Calculated properties

transition-state theory on HSE06-D3(BJ)//r2SCAN+rVV10 run on hydroxylated rutile SnO2(110) with 4.7 terminal and 4.7 bridging OH groups per nm², reaction O-H* + InCl3 → O-InCl2* + HCl (first ligand exchange), 1.29 nm² simulation cell (remark: r2SCAN+rVV10 missed its lab check on barriers; other bonds change too; sensitive to the slab's thickness; the products lie above the transition state) finished: log k (base 10, s⁻¹) referenced to the adsorbed state, T = 100 °C = -1.7, log k (base 10, s⁻¹) referenced to the adsorbed state, T = 200 °C = 1.3, log k (base 10, s⁻¹) referenced to the adsorbed state, T = 300 °C = 3.3, log k (base 10, s⁻¹) referenced to the adsorbed state, T = 400 °C = 4.7
scalar-relativistic PBE0 run on isolated neutral Pt–Pt atom pair, head-on approach along the lowest potential curve found, at the stated c.m. energy (remark: not checked against measurements) finished: distance of closest approach at 300 eV = 1.018 Å, distance of closest approach at 1000 eV = 0.782 Å, distance of closest approach at 3000 eV = 0.591 Å
CCSD(T)//PBE0-D3(BJ) run on gas-phase reaction Al(CH3CH(CH2)CH3)2(Me-amd) → Al(CH3CH(CH2)CH3)(Me-amd)(CH3) + CH3CHCH2, Me-amd: N,N'-dimethylacetamidinate (remark: the same calculation in ωB97M-V missed its lab check) finished: ΔH_rxn at 298 K = 78.2 kJ/mol
r2SCAN+rVV10 with spin–orbit coupling run on free-standing hexagonal BN monolayer with one B atom replaced by Zn (remark: such values missed their lab check) finished: (0/+) charge transition level above the VBM = -0.43 eV, vacuum-referenced (+1/0) charge transition level = -6.48 eV, (-/0) charge transition level above the VBM = 1.57 eV, vacuum-referenced (0/-1) charge transition level = -4.47 eV